Simulation summary

Fe3Mn2Pt4Cu3 (P2/m)
functional: GGA-PBEsol
mean distance from the Cu site to its 12 nearest neighbours: 2.634 Å

MoCuCo (P21/m)
functional: GGA-PBEsol
mean distance from the Cu site to its 12 nearest neighbours: 2.579 Å

AgCo$_4$Cu$_3$ (Cm)
functional: GGA-PBEsol
mean distance from the Cu site to its 12 nearest neighbours: 2.566 Å

Cu$_5$Pt (C2/m)
functional: r²SCAN
mean distance from the Cu site to its 12 nearest neighbours: 2.585 Å

FeCuP$_2$ (P2$_1$/m)
functional: GGA-PBEsol
mean distance from the Cu site to its 12 nearest neighbours: 2.672 Å

Cu$_5$Pd$_4$ (C2/m)
functional: r²SCAN
mean distance from the Cu site to its 12 nearest neighbours: 2.649 Å

IrCu3 (C2/m)
functional: r²SCAN
mean distance from the Cu site to its 12 nearest neighbours: 2.596 Å

Cu$_7$Au$_3$ (C2/m)
functional: r²SCAN
mean distance from the Cu site to its 12 nearest neighbours: 2.660 Å

Cu4AuIn (C2/m)
functional: r²SCAN
mean distance from the Cu site to its 12 nearest neighbours: 2.716 Å

Al$_2$CuCo$_3$ (Cm)
functional: GGA-PBEsol
mean distance from the Cu site to its 12 nearest neighbours: 2.597 Å

Cu$_4$Pd (C2/m)
functional: r²SCAN
mean distance from the Cu site to its 12 nearest neighbours: 2.584 Å